First-principles data

STF-type SiGeO4 at 345 K and 6 bar, Cl2 alone; VASP (PBE-D3); adsorption heat: 33.9 kJ/mol; diffusion barrier: 1.79 RT; common logarithm of the Henry constant in mmol per gram per bar: 1.29
AlPO₄-LAU at T = 380 K and p = 3 bar, pure Cl₂; VASP (PBE-TS); adsorption heat: 45.4 kJ/mol; diffusion barrier: 2.70 RT
SiO₂ with TON topology at a temperature of 313 K and a pressure of 8 bar, pure CF₄; VASP (rev-vdW-DF2); adsorption heat: 32.5 kJ/mol
BPO₄ with the CAN topology at 300 K and 2.5 bar, pure CF₄; our DFT code (r²SCAN-D4); adsorption heat: 36.7 kJ/mol